- gaseous HfFCl3⁻, doublet, anion of: trichlorofluorohafnium: ωB97X-D3(BJ) Hirshfeld spin population on each Cl atom 0.04
- gaseous CFCl2I⁻, doublet, anion of: dichlorofluoroiodomethane: ωB97X-D3(BJ) Hirshfeld spin population on each Cl atom 0.07, Hirshfeld spin population on the I atom 0.39
- gaseous In(CH2SiMe3)Cl2⁻, doublet, anion of: dichloro(trimethylsilylmethyl)indium: ωB97X-D3(BJ) Hirshfeld spin population on each Cl atom 0.07
- gaseous CHCl2Br⁻, doublet, in loosely held pieces, anion of: bromodichloromethane: ωB97X-D3(BJ) Hirshfeld spin population on each Cl atom 0.15, Hirshfeld spin population on the Br atom 0.00